crystal  symmetry  method  result
BaPd2GeSb  P4/nmm  r²SCAN  V_zz at the Ba nucleus 0.31 ×10²¹ V/m²; η_Q(Ba) 0.00; Ba NQCC (absolute value) 1.79 MHz; maximum barium nuclear quadrupole resonance (NQR) frequency 0.893 MHz; V_zz at the Ge nucleus -8.63 ×10²¹ V/m²; η_Q(Ge) 0.00
Ta5Rh  Cmmm  r²SCAN  V_zz at the Rh nucleus 9.18 ×10²¹ V/m²; η_Q(Rh) 0.24